DFT results

When a shorted capacitor of polar (Pca21) Hf0.5Zr0.5O2 (001) between Ta-ended TaN(111) electrodes (8 cation planes thick, ordered alloy, rock-salt TaN strained to fit the film, abrupt single-domain model, polarization counted from cubic fluorite, with 1 O removed for each outermost cation at its top interface, polarized toward the top interface) is calculated with PBEsol on r2SCAN+rVV10 geometries (remark: the same calculation in HSE06 missed its lab check; an electrode reconstructed), the electron SBH at the interface on the tail side of the polarization vector is 0.76 eV, the Φ<sub>n</sub> (P pointing toward the interface) is 0.43 eV, the E<sub>F</sub> − E<sub>V</sub> at the interface that the polarisation points away from is 3.26 eV and the depth of the valence-band maximum below the electrode Fermi level (P toward the interface) is 3.59 eV.

When a shorted capacitor of polar (Pca21) Hf0.5Zr0.5O2 (111) between Ir(111) electrodes (6 cation planes thick, ordered alloy, fcc Ir strained to fit the film, abrupt single-domain model, polarization counted from cubic fluorite, with 1/2 O added for each outermost cation at its top interface, polarized away from the top interface) is calculated with HSE06 band edges on the r2SCAN+rVV10 line-up (remark: this method missed its lab check), the electron SBH at the interface on the tail side of the polarization vector is 3.34 eV, the Φ<sub>n</sub> (P pointing toward the interface) is 2.73 eV, the E<sub>F</sub> − E<sub>V</sub> at the interface that the polarisation points away from is 2.38 eV and the depth of the valence-band maximum below the electrode Fermi level (P toward the interface) is 2.99 eV.

We ran PBEsol on r2SCAN+rVV10 geometries on a wurtzite-type Al<sub>0.67</sub>Sc<sub>0.33</sub>N(0001) capacitor with Ti-terminated TiN(111) electrodes at zero bias (8 cation planes thick, ordered alloy with zigzag chains of the rarer cation, rock-salt TiN strained to fit the film, single domain, with In in place of all the outermost cations at its top interface, polarized toward the top interface) (remark: the same calculation in HSE06 missed its lab check; the electrode is strained by up to 5.6%; an interface reacted) and found that its electron SBH at the interface on the tail side of the polarization vector is 0.33 eV, its Φ<sub>n</sub> (P pointing toward the interface) is 0.86 eV, its E<sub>F</sub> − E<sub>V</sub> at the interface that the polarisation points away from is 2.40 eV and its depth of the valence-band maximum below the electrode Fermi level (P toward the interface) is 1.87 eV.

We ran LDA on r2SCAN+rVV10 geometries on a shorted capacitor of polar (Pca21) Hf0.5Zr0.5O2 (111) between Pt(111) electrodes (6 cation planes thick, ordered alloy, fcc Pt strained to fit the film, abrupt single-domain model, polarization counted from cubic fluorite, with Al in place of all the outermost cations and 1/2 O removed for each outermost cation at its top interface, polarized toward the top interface) (remark: the same calculation in HSE06 missed its lab check; an electrode reconstructed) and found that its electron SBH at the interface on the tail side of the polarization vector is 2.08 eV, its Φ<sub>n</sub> (P pointing toward the interface) is 2.49 eV, its E<sub>F</sub> − E<sub>V</sub> at the interface that the polarisation points away from is 1.90 eV and its depth of the valence-band maximum below the electrode Fermi level (P toward the interface) is 1.49 eV.

When a shorted capacitor of polar (Pca21) Hf0.5Zr0.5O2 (001) between Ti-ended TiN(111) electrodes (8 cation planes thick, ordered alloy, rock-salt TiN strained to fit the film, abrupt single-domain model, polarization counted from cubic fluorite, with Ta in place of the metal of the electrode's first plane at its top interface, polarized toward the top interface) is calculated with PBEsol on r2SCAN+rVV10 geometries (remark: the same calculation in HSE06 missed its lab check), the electron SBH at the interface on the tail side of the polarization vector is 0.78 eV, the Φ<sub>n</sub> (P pointing toward the interface) is 1.11 eV, the E<sub>F</sub> − E<sub>V</sub> at the interface that the polarisation points away from is 3.27 eV and the depth of the valence-band maximum below the electrode Fermi level (P toward the interface) is 2.94 eV.

We ran r2SCAN+rVV10 on a shorted capacitor of wurtzite Al0.67Sc0.33N (0001) between Mo(110) electrodes (8 cation planes thick, ordered alloy with zigzag chains of the rarer cation, bcc Mo strained to fit the film, single domain, with Ti in place of the metal of the electrode's first plane at its top interface, polarized toward the top interface) (remark: the same calculation in HSE06 missed its lab check; an interface reacted) and found that its electron SBH at the interface on the tail side of the polarization vector is 1.06 eV, its Φ<sub>n</sub> (P pointing toward the interface) is 0.86 eV, its E<sub>F</sub> − E<sub>V</sub> at the interface that the polarisation points away from is 2.24 eV and its depth of the valence-band maximum below the electrode Fermi level (P toward the interface) is 2.44 eV.

We ran TASK on r2SCAN+rVV10 geometries on a metal-ferroelectric-metal stack of (001)-oriented P4mm PbZr<sub>0.5</sub>Ti<sub>0.5</sub>O<sub>3</sub> and Pt(001) electrodes at zero bias (16 cation planes thick, ending in (Zr,Ti)O2 below and PbO above, ordered alloy, fcc Pt strained to fit the film, abrupt single-domain model, polarized away from the top interface) (remark: the same calculation in HSE06 missed its lab check) and found that its electron SBH at the interface on the tail side of the polarization vector is 2.40 eV, its Φ<sub>n</sub> (P pointing toward the interface) is 1.15 eV, its E<sub>F</sub> − E<sub>V</sub> at the interface that the polarisation points away from is 1.02 eV and its depth of the valence-band maximum below the electrode Fermi level (P toward the interface) is 2.27 eV.

We ran PBEsol with a finer k-mesh on r2SCAN+rVV10 geometries on a shorted capacitor of polar (Pca21) Hf0.5Zr0.5O2 (001) between Ni(111) electrodes (8 cation planes thick, ordered alloy, fcc Ni strained to fit the film, abrupt single-domain model, polarization counted from cubic fluorite) (remark: the same calculation in HSE06 missed its lab check) and found that its electron SBH at the interface on the tail side of the polarization vector is 1.60 eV, its Φ<sub>n</sub> (P pointing toward the interface) is 2.26 eV, its E<sub>F</sub> − E<sub>V</sub> at the interface that the polarisation points away from is 2.46 eV and its depth of the valence-band maximum below the electrode Fermi level (P toward the interface) is 1.79 eV.

We ran spin-polarized r2SCAN+rVV10 on geometries relaxed without spin on a shorted metal-ferroelectric-metal structure of Pca2_1 ZrO<sub>2</sub>(001) with Ti-terminated TiB<sub>2</sub>(0001) as top and bottom electrodes (8 cation layers thick, AlB<sub>2</sub>-type TiB<sub>2</sub> strained to match the film, abrupt interfaces, single domain, polarization referenced to cubic fluorite) (remark: the same calculation in HSE06 missed its lab check; the film became distorted at an interface) and found that its electron SBH at the interface on the tail side of the polarization vector is 0.76 eV, its Φ<sub>n</sub> (P pointing toward the interface) is 0.44 eV, its E<sub>F</sub> − E<sub>V</sub> at the interface that the polarisation points away from is 3.65 eV and its depth of the valence-band maximum below the electrode Fermi level (P toward the interface) is 3.97 eV.

When a metal-ferroelectric-metal stack of (001)-oriented Pca2_1 Hf<sub>0.5</sub>Zr<sub>0.5</sub>O<sub>2</sub> and Si-terminated CoSi<sub>2</sub>(001) at zero bias (8 cation planes thick, ordered alloy, fluorite-type CoSi2 strained to fit the film, abrupt single-domain model, polarization counted from cubic fluorite, with 1/2 N added for each outermost cation at its top interface, polarized toward the top interface) is calculated with PBEsol with a finer k-mesh on r2SCAN+rVV10 geometries (remark: the same calculation in HSE06 missed its lab check; the electrode is strained by up to 5.1%), the electron SBH at the interface on the tail side of the polarization vector is 1.19 eV, the Φ<sub>n</sub> (P pointing toward the interface) is 0.77 eV, the E<sub>F</sub> − E<sub>V</sub> at the interface that the polarisation points away from is 2.84 eV and the depth of the valence-band maximum below the electrode Fermi level (P toward the interface) is 3.26 eV.

We ran PBEsol with a finer k-mesh on r2SCAN+rVV10 geometries on a shorted capacitor of polar (Pca21) Hf0.5Zr0.5O2 (111) between Rh(111) electrodes (6 cation planes thick, ordered alloy, fcc Rh strained to fit the film, abrupt single-domain model, polarization counted from cubic fluorite, with 1 O removed for each outermost cation at its top interface, polarized away from the top interface) (remark: the same calculation in HSE06 missed its lab check) and found that its electron SBH at the interface on the tail side of the polarization vector is 1.42 eV, its Φ<sub>n</sub> (P pointing toward the interface) is 1.83 eV, its E<sub>F</sub> − E<sub>V</sub> at the interface that the polarisation points away from is 2.59 eV and its depth of the valence-band maximum below the electrode Fermi level (P toward the interface) is 2.19 eV.

When a shorted capacitor of wurtzite AlN (0001) between Cr(111) electrodes (8 cation planes thick, bcc Cr strained to fit the film, abrupt single-domain model) is calculated with HSE06 band edges on the r2SCAN+rVV10 line-up (remark: this method missed its lab check; an electrode reconstructed), the electron SBH at the interface on the tail side of the polarization vector is 2.32 eV, the Φ<sub>n</sub> (P pointing toward the interface) is 2.73 eV, the E<sub>F</sub> − E<sub>V</sub> at the interface that the polarisation points away from is 3.36 eV and the depth of the valence-band maximum below the electrode Fermi level (P toward the interface) is 2.95 eV.

We ran HSE06 band edges on the r2SCAN+rVV10 line-up on the short-circuited Ru(0001)/Pca2_1-Hf<sub>0.5</sub>Zr<sub>0.5</sub>O<sub>2</sub>(111)/Ru(0001) heterostructure (6 cation planes thick, ordered alloy, hcp Ru strained to fit the film, abrupt single-domain model, polarization counted from cubic fluorite, with Mg in place of all the outermost cations and 1 O removed for each outermost cation at its top interface, polarized toward the top interface) (remark: this method missed its lab check) and found that its electron SBH at the interface on the tail side of the polarization vector is 2.13 eV, its Φ<sub>n</sub> (P pointing toward the interface) is 2.67 eV, its E<sub>F</sub> − E<sub>V</sub> at the interface that the polarisation points away from is 3.53 eV and its depth of the valence-band maximum below the electrode Fermi level (P toward the interface) is 2.99 eV.

When the short-circuited Mo(110)/Pca2_1-Hf<sub>0.5</sub>Zr<sub>0.5</sub>O<sub>2</sub>(001)/Mo(110) heterostructure (8 cation planes thick, ordered alloy, bcc Mo strained to fit the film, abrupt single-domain model, polarization counted from cubic fluorite, with Mg in place of all the outermost cations and 1 O removed for each outermost cation at its top interface, polarized away from the top interface) is calculated with RPBE on r2SCAN+rVV10 geometries (remark: the same calculation in HSE06 missed its lab check; the film became distorted at an interface), the electron SBH at the interface on the tail side of the polarization vector is 2.33 eV, the Φ<sub>n</sub> (P pointing toward the interface) is 1.21 eV, the E<sub>F</sub> − E<sub>V</sub> at the interface that the polarisation points away from is 1.83 eV and the depth of the valence-band maximum below the electrode Fermi level (P toward the interface) is 2.95 eV.

We ran TASK on r2SCAN+rVV10 geometries on a shorted capacitor of wurtzite Al0.67Sc0.33N (0001) on Pt(111) and under W-ended WN(0001) (8 cation planes thick, ordered alloy with zigzag chains of the rarer cation, fcc Pt and NiAs-type WN strained to fit the film, abrupt single-domain model, polarized toward the top interface) (remark: the same calculation in HSE06 missed its lab check) and found that its electron SBH at the interface on the tail side of the polarization vector is 2.29 eV, its Φ<sub>n</sub> (P pointing toward the interface) is 1.90 eV, its E<sub>F</sub> − E<sub>V</sub> at the interface that the polarisation points away from is 1.58 eV and its depth of the valence-band maximum below the electrode Fermi level (P toward the interface) is 1.98 eV.

We ran LDA on r2SCAN+rVV10 geometries on the TaC(110)/w-AlN(0001)/TaC(110) heterostructure under short-circuit boundary conditions (t<sub>FE</sub> = 8 cation layers, TaC (rock salt) strained to the FE, abrupt interfaces, single domain) (remark: the same calculation in HSE06 missed its lab check; an electrode reconstructed) and found that its electron SBH at the interface on the tail side of the polarization vector is 2.34 eV, its Φ<sub>n</sub> (P pointing toward the interface) is 2.23 eV, its E<sub>F</sub> − E<sub>V</sub> at the interface that the polarisation points away from is 1.98 eV and its depth of the valence-band maximum below the electrode Fermi level (P toward the interface) is 2.09 eV.

When a shorted capacitor of wurtzite AlN (0001) between Pt(111) electrodes (8 cation planes thick, fcc Pt strained to fit the film, single domain, with 1/3 O added for each outermost cation at its top interface, polarized away from the top interface) is calculated with LDA on r2SCAN+rVV10 geometries (remark: the same calculation in HSE06 missed its lab check; an electrode reconstructed; an interface reacted), the electron SBH at the interface on the tail side of the polarization vector is 2.93 eV, the Φ<sub>n</sub> (P pointing toward the interface) is 3.04 eV, the E<sub>F</sub> − E<sub>V</sub> at the interface that the polarisation points away from is 1.39 eV and the depth of the valence-band maximum below the electrode Fermi level (P toward the interface) is 1.28 eV.

We ran r2SCAN+rVV10 on a wurtzite Al<sub>0.86</sub>B<sub>0.14</sub>N(0001) capacitor with Ti(0001) electrodes under short-circuit boundary conditions (t = 8 cation layers, cation-ordered alloy (minority species in zigzag chains), Ti (hcp) strained to lattice-match the film, monodomain state) (remark: the same calculation in HSE06 missed its lab check; an electrode reconstructed; an interface reacted) and found that its electron SBH at the interface on the tail side of the polarization vector is 1.60 eV, its Φ<sub>n</sub> (P pointing toward the interface) is 1.60 eV, its E<sub>F</sub> − E<sub>V</sub> at the interface that the polarisation points away from is 3.13 eV and its depth of the valence-band maximum below the electrode Fermi level (P toward the interface) is 3.13 eV.

We ran PBEsol with a finer k-mesh on r2SCAN+rVV10 geometries on the short-circuited Ru(0001)/Pca2_1-HfO<sub>2</sub>(111)/Ru(0001) heterostructure (6 cation planes thick, hcp Ru strained to fit the film, abrupt single-domain model, polarization counted from cubic fluorite, with 1 O added for each outermost cation at its top interface, polarized toward the top interface) (remark: the same calculation in HSE06 missed its lab check) and found that its electron SBH at the interface on the tail side of the polarization vector is 1.88 eV, its Φ<sub>n</sub> (P pointing toward the interface) is 2.65 eV, its E<sub>F</sub> − E<sub>V</sub> at the interface that the polarisation points away from is 2.50 eV and its depth of the valence-band maximum below the electrode Fermi level (P toward the interface) is 1.74 eV.

We ran LDA on r2SCAN+rVV10 geometries on a w-Al<sub>0.86</sub>Sc<sub>0.14</sub>N(0001) capacitor (Ta(111) electrodes, shorted, V = 0) (8 cation layers, cation-ordered alloy with the minority species in zigzag chains, body-centered cubic Ta strained into lattice match with the film, sharp-interface monodomain model) (remark: the same calculation in HSE06 missed its lab check; an electrode reconstructed) and found that its electron SBH at the interface on the tail side of the polarization vector is 1.34 eV, its Φ<sub>n</sub> (P pointing toward the interface) is 1.22 eV, its E<sub>F</sub> − E<sub>V</sub> at the interface that the polarisation points away from is 1.86 eV and its depth of the valence-band maximum below the electrode Fermi level (P toward the interface) is 1.98 eV.

When the short-circuited Mo(110)/Pca2_1-HfO<sub>2</sub>(001)/Mo(110) heterostructure (8 cation planes thick, bcc Mo strained to fit the film, abrupt single-domain model, polarization counted from cubic fluorite, with 1 O removed for each outermost cation at its top interface, polarized toward the top interface) is calculated with PBEsol with a finer k-mesh on r2SCAN+rVV10 geometries (remark: the same calculation in HSE06 missed its lab check), the electron SBH at the interface on the tail side of the polarization vector is 1.48 eV, the Φ<sub>n</sub> (P pointing toward the interface) is 0.51 eV, the E<sub>F</sub> − E<sub>V</sub> at the interface that the polarisation points away from is 2.85 eV and the depth of the valence-band maximum below the electrode Fermi level (P toward the interface) is 3.82 eV.

We ran LDA on r2SCAN+rVV10 geometries on a shorted capacitor of polar (Pca21) Hf0.5Zr0.5O2 (001) between W(110) electrodes (8 cation planes thick, ordered alloy, bcc W strained to fit the film, abrupt single-domain model, polarization counted from cubic fluorite, with Hf in place of all the outermost cations at its top interface, polarized toward the top interface) (remark: the same calculation in HSE06 missed its lab check) and found that its electron SBH at the interface on the tail side of the polarization vector is 1.23 eV, its Φ<sub>n</sub> (P pointing toward the interface) is 1.64 eV, its E<sub>F</sub> − E<sub>V</sub> at the interface that the polarisation points away from is 2.77 eV and its depth of the valence-band maximum below the electrode Fermi level (P toward the interface) is 2.36 eV.

When a shorted capacitor of wurtzite Zn0.67Mg0.33O (0001) between Ta-ended TaC(111) electrodes (8 cation planes thick, ordered alloy with zigzag chains of the rarer cation, rock-salt TaC strained to fit the film, single domain) is calculated with RPBE on r2SCAN+rVV10 geometries (remark: the same calculation in HSE06 missed its lab check; an interface reacted; a band edge is near the Fermi level in r2SCAN+rVV10, so carriers may spill into the film), the electron SBH at the interface on the tail side of the polarization vector is -0.09 eV, the Φ<sub>n</sub> (P pointing toward the interface) is -0.34 eV, the E<sub>F</sub> − E<sub>V</sub> at the interface that the polarisation points away from is 1.94 eV and the depth of the valence-band maximum below the electrode Fermi level (P toward the interface) is 2.18 eV.

When a wurtzite AlN(0001) capacitor with Ru(0001) electrodes under short-circuit boundary conditions (8 cation planes thick, hcp Ru strained to fit the film, abrupt single-domain model, with 2/3 N added for each outermost cation at its top interface, polarized toward the top interface) is calculated with PBEsol with a finer k-mesh on r2SCAN+rVV10 geometries (remark: the same calculation in HSE06 missed its lab check), the electron SBH at the interface on the tail side of the polarization vector is 2.61 eV, the Φ<sub>n</sub> (P pointing toward the interface) is 2.53 eV, the E<sub>F</sub> − E<sub>V</sub> at the interface that the polarisation points away from is 1.61 eV and the depth of the valence-band maximum below the electrode Fermi level (P toward the interface) is 1.69 eV.